Task: estimate the r2SCAN result for Pd2Ni3(100) (C2/m) (7.4-Å-thick slab).
Answer: work function Φ 4.7 eV

Task: estimate the HSE06@PBE result for a 2D slab of stannous oxide (SnO) (Pmn2_1) (2 layers thick).
Answer: E_vac − E_CBM 3.0 eV
Experiment gives SnO (P4/nmm) an electron affinity of 3.8 eV (printed film about 4 nm thick, UPS).

Task: estimate the PBEsol result for Mg2Zn3Cd3O8 (Pm).
Answer: average volume per atom 13 Å^3/atom

Task: estimate the r2SCAN result for a (10-10) surface slab of barium dichloride (BaCl2) (thickness ≈ 14 Å, I substituted for the outermost Cl).
Answer: ionization potential (IP) 6.7 eV

Q: What does PBE give for As substituting for S in a sheet of TiSSe (14.3% As)?
A: The height difference Δz between the highest and lowest atoms is 3.187 angstrom, the average distance from the dopant site to its 3 nearest neighbors is 2.519 angstrom and the ΔA_atom/A_atom is -0.453 %.

Task: estimate the PBEsol result for Zn incorporated on the B sublattice in BaInBO3F2 (P-62c) (1/6 substitution).
Answer: computed largest energy gap near the Fermi level 2.858 eV and computed E_gap (HOMO-LUMO) 0.000 eV

Q: What does r2SCAN give for TiSn2SiO8 (C2/m)?
A: The hole effective mass (harmonic mean over directions) is 1.667 m₀.

Q: What does MACE-MPA-0 (machine-learned potential) give for Fe incorporated on the W sublattice in WTaTe4 (P-6m2) (1/4 substitution) (remark: doubtful: it includes the strain energy of another functional's geometry)?
A: The substitution energy is 0.8 eV.

Q: What does HSE06@PBE give for cubic gallium(III) arsenide(110) (14.2-Å-thick slab)?
A: The E_vac − E_CBM is 3.9 eV.
As measured, it has an electron affinity of 4.07 eV (single crystal, (110) face, photoelectric threshold minus gap).

Task: estimate the SevenNet-0 (machine-learned potential) result for Hg2PbSnS4 (Cmmm).
Answer: maximum zone-centre phonon frequency ω_max of the modelled cell 216.7 cm-1

Q: What does LDA give for chalcopyrite CuBS2(110) (3.6-Å-thick slab)?
A: The E_vac − E_CBM is 3.9 eV.

Task: estimate the PBE+D3(BJ) result for a 2D slab of BiSbTe3 (R3m) (layer count 1).
Answer: ionization potential (IP) 5.0 eV